First-principles data

crystal, theory, "E_TS − E_IS, with the adsorbed reactant as initial state [eV]"
the reaction CH2C(CH)O* → CH2C(C)O* + H* on Ru(10-11), RPBE//rev-vdW-DF2, 0.38